DFT results

Within DFT-r2SCAN, O interstitial near the amorphous HfO$_2$/amorphous In$_2$O$_3$ interface (1.0 Å into the amorphous In2O3 from interface 1, bonded to 1 Hf + 2 In at charge +2, bonded to 2 Hf + 2 In at charge -2, Fermi level at the VBM of amorphous In2O3, against O2 molecules) (remark: one site in one model; the defect moves or rebonds away from this site; not converged with the cell's size; its depth differs with its charge; not checked against measurements) is found to have an E$_{form}$(q = -1) of 1.87 eV and an E$_{form}$(q = -2) of 2.50 eV.
interstitial H near the SiO$_2$/Si$_{0.5}$Ge$_{0.5}$(001) interface, with Si$_{0.5}$Ge$_{0.5}$ strained to match Si (0.4 Å into the amorphous SiO2 from interface 2, bonded to 1 Si at charge +1, bonded to 1 Si at charge -1, Fermi level at the VBM of Si0.5Ge0.5, against H2 molecules) was studied in HISS (remark: one site in one model; not checked against measurements), where its E$_{form}$(q = -1) equals 2.00 eV.